DFT results

Formula	Space group	System	Method	Remark	Result
Si3O5Br2	I-4	-	HSE06	-	calculated band gap 6.43 eV
Tl3PS4(100) surface	I-43m, No. 217	-	r2SCAN+rVV10	-	ionisation energy I at the semilocal level 5.98 eV; semilocal EA 3.95 eV
rhombohedral YOF	R-3m, No. 166	-	r2SCAN+rVV10	-	conduction-band density of states effective mass 5.27 m_0; lightest principal electron mass 0.91 m_0; vertical energy gap from the conduction band edge to the next band up 1.78 eV; hole density-of-states effective mass 8.68 m_0; effective hole mass mh* along the direction of smallest mass 1.93 m_0; VB1–VB2 splitting at the VBM 0.64 eV
La2CeO5	R-3m, No. 166	-	r2SCAN	-	mean atomic volume 15.3 Å³/atom
Σ7(21-30) grain boundary of ruthenium doped with two boron atoms	-	-	PBE	-	work of separation (WoS) 5.10 J m-2; average segregation energy -1.92 eV per solute; embrittling potency -0.201 eV per solute; segregation energy of the most weakly bound solute -1.82 eV
TlLuS2	R3m	-	HSE06	-	calculated minimum vertical gap between the valence and conduction bands 3.21 eV
ZrSnS3(001) surface	Pnma, No. 62	-	r2SCAN+rVV10	-	E_vac − E_VBM 5.75 eV
calcium-doped CuScO2 with a dopant concentration of 10^18.1 cm⁻³, annealed at 600 °C after growth at 600 °C, an anion share of 0.2, a copper share of 0.5 and a hydrogen partial pressure of 10^−1.5 bar	-	-	VASP (PBEsol with hybrid band edges)	hydrogen from H2 or its compound with the anion, whichever gives it the lower chemical potential	log10 p (cm^-3) 17.35; log10 of the compensating charge density in cm⁻³ 16.66; thermodynamic supersaturation -0.152 eV
Rb3Ag3As2	R-3m	-	r2SCAN+rVV10	-	formation energy from the elements -0.42 eV atom⁻¹
Ga3InAs3Sb with its cation plane in contact with +1% strained germanium	-	-	our DFT code (LDA)	positive if it keeps its carrier in the second material	VB offset 0.330 eV
Cu on Rh(100), at 280 K and 0.001 ML/s	-	-	PBE barriers and bonds in kinetic Monte Carlo	-	log10 of the island density in cm⁻² 12.88; uncovered fraction of the seed surface after depositing 1 ML 7.20 %
CsAlTiO4	F-43m, No. 216	-	DD-r2SCANH with spin-orbit coupling	-	calculated band gap 7.97 eV
SrPb	Cmcm, No. 63	-	PBE	-	density 6.54 g/cc; cohesive energy 2.83 eV atom⁻¹; Fermi-level density of states 0.44 per eV per atom
ScNi3Ru3P4	P-6m2, No. 187	-	r2SCAN	-	mean atomic volume 12.8 Å³/atom
NiCuAl3	P3m1, No. 156	-	r2SCAN	-	magnetic moment 0.00 μB/atom
CrVO5	C2, No. 5	-	r2SCAN	-	mean atomic volume 12.7 Å³/atom
K4FeCrO8	P2_1/m, No. 11	-	r2SCAN	-	density 2.84 g/cc; ΔE vs. competing phases 0 meV/atom; cohesive energy 4.30 eV atom⁻¹
ThAs2	Pnma, No. 62	-	r2SCAN+rVV10	-	formation energy from the elements -1.24 eV atom⁻¹
TlAlS2	C2/m, No. 12	-	HSE06	-	formation energy from the elements -0.98 eV atom⁻¹
BaGa2H2	P-3m1	-	r2SCAN	-	magnetic moment 0.00 μB/atom
Cu4TeI2	R3m, No. 160	non-spin-polarized	HSE06+D3	-	formation energy from the elements -0.18 eV atom⁻¹
ClV⁺ center in 3C-SiC with 6.48% ¹³C and 0.5% ²⁹Si under (0, 0, +1)% strain	-	-	r2SCAN hyperfine tensors in a cluster-correlation expansion (single nuclei)	-	Ramsey decay time 0.472 µs
TiN: the TiN(001) surface with 1 C, 1 O and 2 H added, and 1 Ti removed, structure 714c7c	-	-	our DFT code (PBEsol)	-	energy change from the start -1.46 eV
NdCuO2	P6_3/mmc, No. 194	-	a learned potential, on slabs that it relaxed and DFT didn't	-	average surface energy of the equilibrium crystal shape from slabs relaxed with a machine-learned potential rather than DFT 0.94 J m-2; percentage area of the dominant form in the equilibrium habit, from slabs optimised with a machine-learned interatomic potential and not DFT 77 %; flatness of the Wulff construction from slabs optimized with a machine-learned interatomic potential and not with DFT 1; equilibrium morphology elongation (slabs optimised with an ML potential, not with DFT) 1.82; sphericity of the equilibrium crystal shape from slabs relaxed with a machine-learning potential rather than DFT 0.82